Simulation summary

Formula & Symmetry & System & Theory & Result \\
\hline
4H-silicon carbide & - & defect pair of F substituting for C and As substituting for Si, 4H polytype, charge +1, spin 1/2, on the hexagonal site of Si and the quasi-cubic site of C, about C1 symmetry, nucleus: Si with 4 C at 1.88 to 1.90 Å, 3.11 Å from the atom with the most spin & HSE06 & net spin on the atom (in its Voronoi cell) 0.011 electrons; net s spin on the atom (in its PAW sphere) 0.003 electrons; net p spin on the atom (in its PAW sphere) 0.006 electrons \\
monoclinic hafnium oxide & P2$_1$/c & defect pair of La substituting for Hf and C substituting for O, charge -2, spin 1/2, on the O site with 4 Hf at a mean 2.20 Å, about C1 symmetry, nucleus: O with 4 Hf at 2.09 to 2.34 Å, 2.65 Å from the atom with the most spin & r2SCAN on HSE06 geometries & net spin on the atom (in its Voronoi cell) 0.033 electrons \\